* Pca2₁ ZrO2, film orientation (101), biaxial strain -2%, switching mode uniform, path with polar and spacer layers exchanged: HSE06 on r²SCAN+rVV10 geometries computed bandgap (at the transition state) 5.8 eV
* otherwise H-saturated Si(110) surface, band of the Si-H stretch of SiH bonded to three Si (4 modes per cell) at the reacting site after the step BCl3(g) → BCl2* + Cl* (at two bonded surface atoms (bare Si and bare Si)), in-plane cell area of 1.3 nm²: rev-vdW-DF2 (remark: the product may have lower forms) harmonic vibrational frequency (intensity-weighted average) 2104 cm⁻¹
* amorphous InGaZnO4 with a surface OH density of 6.9 nm⁻², F atom (in F4Mo; bonded to Mo, and to Ga of the surface) of the adsorbed product of the step O-H* + O-MoF5* → (O)2MoF4* + HF (earlier: MoF6 binds at O-H and loses F as HF), coverage = 0.86/nm2: HSE06 ΔSCF on r²SCAN+rVV10 geometries (remark: its lab check passed, but had no case like this; one small patch, and a learned potential made the glass; the surface is metastable, as it has a lower form; the product may have lower forms) binding energy E_b of the fluorine 1s level with respect to the vacuum level of the surface without adsorbates (calibrated to one measured line) 690.41 eV
* amorphous In-Zn oxide (In:Zn = 5:1), In atom (bonded to 5 O; 3.08 Å from the defect) at an O vacancy holding one H (charge -1; as H on metal; the missing O was bonded to 3 In; nearest metals In at 1.8 Å, In at 2.1 Å, In at 2.4 Å, In at 3.4 Å and In at 3.6 Å): r2SCAN (remark: not checked against measurements; a learned potential made the glass; it may ionize in a larger cell; metals trap two of the electrons, and in HSE06 such forms are almost never as stable as charge +1; without the cell's charged background, about 0.2 eV higher per unit of positive charge; with the core hole its sign may differ) initial-state indium 1s core-electron binding energy minus its mean value in the film without defects 0.10 eV, initial-state In 1s core-level binding energy shift relative to the same atom in the defect-free structure -0.01 eV